{"formula": "cubic Nd₃Rh₄Ge₁₃", "sg": "Pm3̄n", "xc": "r2SCAN", "number of electrons in occupied 4p states per Ge atom": 2.5, "occupied Ge 4p band centre relative to EF [eV]": -3.37}
{"formula": "AlN", "sg": "F-43m", "xc": "r2SCAN", "number of electrons in occupied 3p states per Al atom": 0.8, "normalized first moment of the occupied Al 3p projected density of states about the VBM [eV]": -2.73, "number of electrons in occupied 2p states per N atom": 4.6, "normalized first moment of the occupied N 2p projected density of states about the VBM [eV]": -2.10}
{"formula": "rhombohedral Rb₄KTl₃Cl₈", "sg": "R3̄m", "xc": "r²SCAN+rVV10", "number of electrons in occupied 6p states per Tl atom": 0.8, "number of electrons in occupied 3p states per Cl atom": 5.7, "normalized first moment of the occupied Cl 3p projected density of states about the VBM [eV]": -1.38}
{"formula": "Pd6Ga2As", "sg": "P-62m", "xc": "r2SCAN", "number of electrons in occupied 4s states per As atom": 1.6, "occupied As 4s band centre relative to EF [eV]": -12.09, "number of electrons in occupied 4p states per As atom": 3.4, "occupied As 4p band centre relative to EF [eV]": -4.94}
{"formula": "orthorhombic HfTe", "sg": "Pnma", "xc": "r2SCAN", "number of electrons in occupied 5d states per Hf atom": 3.2, "occupied Hf 5d band centre relative to EF [eV]": -2.72, "number of electrons in occupied 5s states per Te atom": 1.6, "occupied Te 5s band centre relative to EF [eV]": -12.83, "number of electrons in occupied 5p states per Te atom": 4.3, "occupied Te 5p band centre relative to EF [eV]": -4.59}
{"formula": "hexagonal Ti₂RhPtGa₂", "sg": "P6̄m2", "xc": "r2SCAN", "number of electrons in occupied 3d states per Ti atom": 2.8, "occupied Ti 3d band centre relative to EF [eV]": -2.05, "number of electrons in occupied 4d states per Rh atom": 8.3, "occupied Rh 4d band centre relative to EF [eV]": -2.92, "number of electrons in occupied 5d states per Pt atom": 8.9, "occupied Pt 5d band centre relative to EF [eV]": -4.16}
{"formula": "trigonal AgScSe₂", "sg": "P3̄m1", "xc": "r2SCAN", "number of electrons in occupied 4d states per Ag atom": 9.9, "normalized first moment of the occupied Ag 4d projected density of states about the VBM [eV]": -3.58, "number of electrons in occupied 3d states per Sc atom": 1.7, "number of electrons in occupied 4p states per Se atom": 4.8, "normalized first moment of the occupied Se 4p projected density of states about the VBM [eV]": -2.92}
{"formula": "La3SbO7", "sg": "Cmcm", "xc": "r2SCAN", "number of electrons in occupied 5d states per La atom": 1.1, "normalized first moment of the occupied La 5d projected density of states about the VBM [eV]": -1.99, "number of electrons in occupied 4f states per La atom": 0.2, "normalized first moment of the occupied La 4f projected density of states about the VBM [eV]": -1.03, "number of electrons in occupied 5s states per Sb atom": 0.7, "normalized first moment of the occupied Sb 5s projected density of states about the VBM [eV]": -7.44}
{"formula": "cubic K₄NaHg₃F₁₂", "sg": "Im3̄m", "xc": "r2SCAN", "number of electrons in occupied 3p states per K atom": 6.0, "occupied K 3p band centre relative to EF [eV]": -11.95, "number of electrons in occupied 5d states per Hg atom": 9.8, "occupied Hg 5d band centre relative to EF [eV]": -4.67, "number of electrons in occupied 2p states per F atom": 5.7, "occupied F 2p band centre relative to EF [eV]": -2.79}
{"formula": "tetragonal SrRhIrSn₂", "sg": "P4/nmm", "xc": "r2SCAN", "number of electrons in occupied 4d states per Rh atom": 8.6, "occupied Rh 4d band centre relative to EF [eV]": -2.41, "number of electrons in occupied 5d states per Ir atom": 8.3, "occupied Ir 5d band centre relative to EF [eV]": -2.50, "number of electrons in occupied 5s states per Sn atom": 1.4, "occupied Sn 5s band centre relative to EF [eV]": -7.92}
{"formula": "trigonal WMo₂", "sg": "P3̄m1", "xc": "r2SCAN", "number of electrons in occupied 5d states per W atom": 4.8, "occupied W 5d band centre relative to EF [eV]": -3.09, "number of electrons in occupied 4d states per Mo atom": 5.2, "occupied Mo 4d band centre relative to EF [eV]": -3.08}
{"formula": "monoclinic BaPdScSe₃", "sg": "P2₁/m", "xc": "r²SCAN+rVV10", "number of electrons in occupied 5p states per Ba atom": 6.0, "occupied Ba 5p band centre relative to EF [eV]": -13.04, "number of electrons in occupied 4d states per Pd atom": 9.2, "occupied Pd 4d band centre relative to EF [eV]": -2.52, "number of electrons in occupied 3d states per Sc atom": 1.7, "number of electrons in occupied 4p states per Se atom": 4.9}
{"formula": "trigonal NaTlTiCl₆", "sg": "P312", "xc": "r²SCAN+rVV10", "number of electrons in occupied 6s states per Tl atom": 1.9, "normalized first moment of the occupied Tl 6s projected density of states about the VBM [eV]": -3.01, "number of electrons in occupied 6p states per Tl atom": 0.7, "number of electrons in occupied 3d states per Ti atom": 2.4, "number of electrons in occupied 3p states per Cl atom": 5.4, "normalized first moment of the occupied Cl 3p projected density of states about the VBM [eV]": -2.25}
{"formula": "ZrPdZn2", "sg": "Cmcm", "xc": "r2SCAN", "number of electrons in occupied 4d states per Zr atom": 3.3, "occupied Zr 4d band centre relative to EF [eV]": -1.99, "number of electrons in occupied 4d states per Pd atom": 9.4, "occupied Pd 4d band centre relative to EF [eV]": -3.64, "number of electrons in occupied 3d states per Zn atom": 9.9, "occupied Zn 3d band centre relative to EF [eV]": -7.34}
{"formula": "tetragonal Sc₁₀C₃Bi₄", "sg": "I4/mmm", "xc": "r2SCAN", "number of electrons in occupied 3d states per Sc atom": 1.9, "occupied Sc 3d band centre relative to EF [eV]": -2.52, "number of electrons in occupied 2p states per C atom": 3.5, "occupied C 2p band centre relative to EF [eV]": -3.18, "number of electrons in occupied 6s states per Bi atom": 1.7, "occupied Bi 6s band centre relative to EF [eV]": -11.99}
{"formula": "trigonal Zr₆C₂N", "sg": "P3̄1m", "xc": "r2SCAN", "number of electrons in occupied 4d states per Zr atom": 2.8, "occupied Zr 4d band centre relative to EF [eV]": -2.05, "number of electrons in occupied 2p states per C atom": 3.3, "occupied C 2p band centre relative to EF [eV]": -3.26, "number of electrons in occupied 2p states per N atom": 4.1, "occupied N 2p band centre relative to EF [eV]": -4.77}
{"formula": "tetragonal KPaOS₂", "sg": "P4/mmm", "xc": "r2SCAN", "number of electrons in occupied 2p states per O atom": 4.5, "normalized first moment of the occupied O 2p projected density of states about the VBM [eV]": -3.92, "number of electrons in occupied 3p states per S atom": 4.6, "normalized first moment of the occupied S 3p projected density of states about the VBM [eV]": -1.66}
{"formula": "Pd2AuO4", "sg": "I41/a", "xc": "r2SCAN", "number of electrons in occupied 4d states per Pd atom": 8.3, "occupied Pd 4d band centre relative to EF [eV]": -3.04, "number of electrons in occupied 5d states per Au atom": 8.8, "occupied Au 5d band centre relative to EF [eV]": -3.94, "number of electrons in occupied 2p states per O atom": 4.9, "occupied O 2p band centre relative to EF [eV]": -3.88}
{"formula": "orthorhombic SrPu₂S₄", "sg": "Cmcm", "xc": "r²SCAN+rVV10", "number of electrons in occupied 6d states per Pu atom": 2.0, "number of electrons in occupied 5f states per Pu atom": 5.3, "normalized first moment of the occupied Pu 5f projected density of states about the VBM [eV]": -0.87, "number of electrons in occupied 3p states per S atom": 4.7, "normalized first moment of the occupied S 3p projected density of states about the VBM [eV]": -3.00}
{"formula": "monoclinic K₂CdZn₂O₄", "sg": "C2/m", "xc": "r2SCAN", "number of electrons in occupied 2p states per O atom": 5.3, "normalized first moment of the occupied O 2p projected density of states about the VBM [eV]": -2.25}
{"formula": "SrNi12Si6", "sg": "R-3m", "xc": "r2SCAN", "number of electrons in occupied 3d states per Ni atom": 8.9, "occupied Ni 3d band centre relative to EF [eV]": -2.33, "number of electrons in occupied 3p states per Si atom": 3.1, "occupied Si 3p band centre relative to EF [eV]": -4.51}
{"formula": "triclinic C₂₂H₃₀N₂O₁₂", "sg": "P1̄", "xc": "r²SCAN+rVV10", "number of electrons in occupied 2p states per C atom": 2.6, "normalized first moment of the occupied C 2p projected density of states about the VBM [eV]": -5.23, "number of electrons in occupied 1s states per H atom": 0.6, "normalized first moment of the occupied H 1s projected density of states about the VBM [eV]": -6.08, "number of electrons in occupied 2p states per O atom": 4.8, "normalized first moment of the occupied O 2p projected density of states about the VBM [eV]": -3.82}
{"formula": "Sc4GeC2", "sg": "Cmcm", "xc": "r2SCAN", "number of electrons in occupied 3d states per Sc atom": 1.7, "number of electrons in occupied 4s states per Ge atom": 1.5, "occupied Ge 4s band centre relative to EF [eV]": -8.17, "number of electrons in occupied 4p states per Ge atom": 3.3, "occupied Ge 4p band centre relative to EF [eV]": -1.90, "number of electrons in occupied 2p states per C atom": 3.5}
{"formula": "monoclinic AgVO₃", "sg": "P2₁/m", "xc": "r2SCAN", "number of electrons in occupied 4d states per Ag atom": 9.8, "normalized first moment of the occupied Ag 4d projected density of states about the VBM [eV]": -1.50, "number of electrons in occupied 3d states per V atom": 2.9, "normalized first moment of the occupied V 3d projected density of states about the VBM [eV]": -4.27, "number of electrons in occupied 2p states per O atom": 4.8, "normalized first moment of the occupied O 2p projected density of states about the VBM [eV]": -3.49}
{"formula": "orthorhombic Sr₂ZnNpS₅", "sg": "Cmc2₁", "xc": "r2SCAN", "number of electrons in occupied 3d states per Zn atom": 10, "normalized first moment of the occupied Zn 3d projected density of states about the VBM [eV]": -6.19, "number of electrons in occupied 6d states per Np atom": 2.4, "number of electrons in occupied 5f states per Np atom": 3.9, "normalized first moment of the occupied Np 5f projected density of states about the VBM [eV]": -0.68, "number of electrons in occupied 3p states per S atom": 5.0}
{"formula": "monoclinic Rh₂Ga₉", "sg": "P2₁/c", "xc": "r2SCAN", "number of electrons in occupied 4d states per Rh atom": 8.3, "occupied Rh 4d band centre relative to EF [eV]": -3.38, "number of electrons in occupied 4s states per Ga atom": 1.1, "occupied Ga 4s band centre relative to EF [eV]": -6.32, "number of electrons in occupied 4p states per Ga atom": 1.9, "occupied Ga 4p band centre relative to EF [eV]": -4.20}
{"formula": "monoclinic Li₅VO₄F", "sg": "Cc", "xc": "r²SCAN+U", "number of electrons in occupied 3d states per V atom": 3.1, "normalized first moment of the occupied V 3d projected density of states about the VBM [eV]": -4.16, "number of electrons in occupied 2p states per O atom": 5.2, "normalized first moment of the occupied O 2p projected density of states about the VBM [eV]": -4.19, "number of electrons in occupied 2p states per F atom": 5.8, "normalized first moment of the occupied F 2p projected density of states about the VBM [eV]": -6.50}
{"formula": "Zn2GaAl3", "sg": "P63/mmc", "xc": "r2SCAN", "number of electrons in occupied 3p states per Al atom": 2.4, "occupied Al 3p band centre relative to EF [eV]": -4.64}
{"formula": "Ba2SnBiAs", "sg": "P21/m", "xc": "r²SCAN+rVV10", "number of electrons in occupied 5p states per Ba atom": 6.0, "occupied Ba 5p band centre relative to EF [eV]": -13.98, "number of electrons in occupied 5s states per Sn atom": 1.6, "occupied Sn 5s band centre relative to EF [eV]": -7.34, "number of electrons in occupied 5p states per Sn atom": 2.8, "number of electrons in occupied 6s states per Bi atom": 1.8}
{"formula": "tetragonal HgBeTe₂", "sg": "P4̄m2", "xc": "r²SCAN+rVV10", "number of electrons in occupied 5d states per Hg atom": 10, "normalized first moment of the occupied Hg 5d projected density of states about the VBM [eV]": -7.23, "number of electrons in occupied 5s states per Te atom": 1.7, "normalized first moment of the occupied Te 5s projected density of states about the VBM [eV]": -11.59, "number of electrons in occupied 5p states per Te atom": 4.5, "normalized first moment of the occupied Te 5p projected density of states about the VBM [eV]": -2.87}
{"formula": "triclinic Rb₃Ag₂HP₄O₁₄", "sg": "P1̄", "xc": "r2SCAN", "number of electrons in occupied 4p states per Rb atom": 6.0, "normalized first moment of the occupied Rb 4p projected density of states about the VBM [eV]": -8.90, "number of electrons in occupied 4d states per Ag atom": 9.4, "normalized first moment of the occupied Ag 4d projected density of states about the VBM [eV]": -2.81, "number of electrons in occupied 1s states per H atom": 0.4, "normalized first moment of the occupied H 1s projected density of states about the VBM [eV]": -8.49}
{"formula": "orthorhombic Cm₂WN₄", "sg": "Fddd", "xc": "r2SCAN", "number of electrons in occupied 2p states per N atom": 4.0, "normalized first moment of the occupied N 2p projected density of states about the VBM [eV]": -2.52}